Ga<sub>16</sub>Pt<sub>7</sub>Zr<sub>6</sub> (Fm-3m) was studied in DFT-r2SCAN, where its density equals 10.27 g/cm³, its energy above competing phases equals 130 meV/atom, its cohesive energy equals 4.77 eV/atom and its states at Fermi level equals 0.53 per eV per atom.